Simulation summary

| Compound | Space group | Method | Result |
|---|---|---|---|
| Pd2AgAl | P4/mmm | r²SCAN | volume 15.1 Å³ per atom |
| ZnTlAlSeTe3 | P1 | r²SCAN | formation energy -0.48 eV per atom |
| K2CaCdP2 | P-4m2 | r²SCAN | lowest optical phonon at the zone centre (negative if imaginary) 81.74 cm⁻¹; mean lattice thermal conductivity at 300 K 1.974 W/(m K); lattice thermal conductivity across the c axis at 300 K 2.276 W/(m K); lattice thermal conductivity along the c axis at 300 K 1.370 W/(m K); mean lattice thermal conductivity at 300 K with a single isotope of each element 1.991 W/(m K) |
| Ca2SeTe | P-6m2 | vdW-DF3-opt2 | calculated smallest direct gap 2.303 eV |